Simulation summary

PBEsol gives Rh3Zr (Pm-3m, #221) (lattice fixed to that of VRh3) a density of states within about 0.2 eV of the Fermi level of 0.716 states/eV per atom and a mean Fermi velocity of 5.223 10⁵ m/s.